- BeZnSi₂As₄ (space group No. 5): r2SCAN meta-GGA hole mass (harmonic mean over directions) 0.235 m_e
- CaLa2In9 (space group P4/mmm), neutral In vacancy (site 3 of 4), 24-atom cell, from the pure elements: r2SCAN meta-GGA formation energy 1.1 eV
- 4H-zinc(II) sulfide (space group No. 186), bismuth substituting for sulfur (site 2 of 2), 1 in 16: SCAN+rVV10 (remark: doubtful: it includes the strain energy of another functional's geometry) substitution energy 4.0 eV
- Nb₃Te₂Se₄ (space group No. 1): r²SCAN+D3(BJ)-ATM formation energy -0.8 eV per atom
- Nb₃Ru (space group No. 63), (110) facet, 10.4 Å film: HSE06 hybrid DFT calculated band gap 0.0 eV
- Ga2Al5P4Sb3 (space group R3m): DFT (PBEsol) elastic constant C33 137.1 GPa, elastic constant C44 31.53 GPa, Poisson's ratio (Hill average) 0.274, Vickers hardness (empirical estimate) 5.383 GPa
- Cd₂ZnS₂Te (space group No. 156), (112̄0) facet, 4.1 Å film: r2SCAN meta-GGA calculated smallest direct gap 2.638 eV
- SrZn₂F₆ (space group No. 162), neutral vacancy on the fluorine sublattice, 27-atom cell: r2SCAN meta-GGA net spin moment of the cell 1 μB, largest spin moment on one atom 0.082 μB